DFT results

## Ca2SeO [P4/mmm]
PET-OMAD-S (machine-learned potential) results
remark: doubtful: the cell and its end members may not have kept one structure
mixing energy relative to CaO and CaSe in the Fm-3m structure: 412.2 meV/atom